Calculated properties

Q: What does r2SCAN meta-GGA give for AlB₃N₄ (space group P4̄m2, #115) (+3.6% equibiaxial strain in (001), other strain components zero)?
A: The average distance from each atom to its closest neighbor is 1.667 angstrom, the minimum distance from Al to its nearest neighbors is 1.844 angstrom and the longest Al bond length in the first coordination shell is 1.844 angstrom.

Q: What does r2SCAN meta-GGA give for LaGe₅ (space group Immm, #71) (+2.25% equibiaxial strain in (100), other strain components zero)?
A: The average distance from each atom to its closest neighbor is 2.722 angstrom, the minimum distance from La to its nearest neighbors is 3.237 angstrom and the longest La bond length in the first coordination shell is 3.592 angstrom.